1. Ca2(Se2O5)(SeO3) (space group P-1), (001)-oriented surface, top layer O, then SeO: r²SCAN outer atoms move out from slab middle (O) -0.13 Å
2. La3Rh4Ga2Si2 (space group Immm), (100)-oriented surface, top layer La3Rh4Ga2Si2, then La3Rh4Ga2Si2: r²SCAN outer atoms move out from slab middle (La) -0.10 Å, outer atoms move out from slab middle (Ga) 0.23 Å, outer atoms move out from slab middle (Si) -0.03 Å
3. SmAsS (space group Pnma), (001)-oriented surface, top layer SmS, then As: r²SCAN outer atoms move out from slab middle (S) 0.01 Å, outer atoms move out from slab middle (Sm) -0.23 Å
4. MgZnZrO4 (space group Imma), (101)-oriented surface, top layer half a plane of Mg, then Zn: r²SCAN outer atoms move out from slab middle (Mg) -0.22 Å
5. TiTa2C3 (space group Immm), (001)-oriented surface, top layer half a plane of TiC, then TaC: r²SCAN outer atoms move out from slab middle (Ti) -0.25 Å, outer atoms move out from slab middle (C) -0.12 Å
6. HfTiO4 (space group Cmmm), (100)-oriented surface, top layer O, then HfTiO2: r²SCAN outer atoms move out from slab middle (O) 0.05 Å
7. SrPtIn2 (space group Cmcm), (010)-oriented surface, top layer Sr, then 2 In: r²SCAN outer atoms move out from slab middle (Sr) -0.15 Å
8. chalcopyrite Ga2AsP, (001)-oriented surface, top layer half a plane of Ga, then AsP: r²SCAN outer atoms move out from slab middle (Ga) -1.10 Å
9. BiTiSbO6 (space group P-31c), (0001)-oriented surface, top layer half a plane of Bi, then 3 O: r²SCAN outer atoms move out from slab middle (Bi) -0.39 Å
10. SnF4 (space group I4_1/amd), (112)-oriented surface, top layer F, then F and Sn: r²SCAN outer atoms move out from slab middle (F) -0.04 Å
11. Hg(NO3)I (space group Pnma), (013) surface, ending in half a plane of I over half a plane of O, half a plane of O, half a plane of N, half a plane of O, half a plane of Hg, half a plane of Hg, half a plane of O, half a plane of N, half a plane of O, half a plane of O, half a plane of I and I: r²SCAN+rVV10 outer atoms move out from slab middle (I) -0.23 Å
12. La3Ag2In4 (space group C2/m), (001)-oriented surface, top layer In, then La: r²SCAN outer atoms move out from slab middle (In) 0.01 Å
13. Li3AlH6 (space group R-3), (21-34) surface, ending in Li2H3 over Li2Al2H6: r²SCAN outer atoms move out from slab middle (Li) -0.13 Å
14. HfZrO (space group P2_1/c), (100)-oriented surface, top layer Hf, then O: r²SCAN outer atoms move out from slab middle (Hf) -0.23 Å
15. CsCl-type ErAu, (110)-oriented surface, top layer ErAu, then ErAu: r²SCAN outer atoms move out from slab middle (Au) -0.21 Å, outer atoms move out from slab middle (Er) 0.04 Å
16. tau7-Fe2Al3Si3, (010)-oriented surface, top layer Al, then Fe4Al4Si6: r²SCAN outer atoms move out from slab middle (Al) -0.30 Å
17. SrSn (space group Cmcm), (001) surface, ending in half a plane of SrSn over SrSn: r²SCAN outer atoms move out from slab middle (Sr) -0.03 Å, outer atoms move out from slab middle (Sn) 0.01 Å
18. LuCu2 (space group Imma), (011)-oriented surface, top layer LuCu, then Cu: r²SCAN outer atoms move out from slab middle (Cu) -0.21 Å, outer atoms move out from slab middle (Lu) -0.08 Å
19. η-Ta2N3, (100)-oriented surface, top layer N, then Ta and N: r²SCAN outer atoms move out from slab middle (N) 0.49 Å
20. Sc2Ti2N3 (space group C2/m), (001)-oriented surface, top layer Ti, then N: r²SCAN outer atoms move out from slab middle (Ti) -0.12 Å
21. wurtzite ZnO (space group P63mc), (10-10) surface, ending in ZnO over ZnO: r²SCAN outer atoms move out from slab middle (Zn) -0.34 Å, outer atoms move out from slab middle (O) -0.02 Å
22. CrCoSi (space group Pnma), (101)-oriented surface, top layer CrSi, then Cr: r²SCAN outer atoms move out from slab middle (Cr) -0.14 Å, outer atoms move out from slab middle (Si) 0.00 Å
23. rock-salt GeSe (space group Fm-3m), (111) surface, ending in half a plane of Ge over Se: r²SCAN outer atoms move out from slab middle (Ge) -0.27 Å
24. SrRuO4 (space group I4_1/a), (101)-oriented surface, top layer Sr, then O: r²SCAN outer atoms move out from slab middle (Sr) -0.33 Å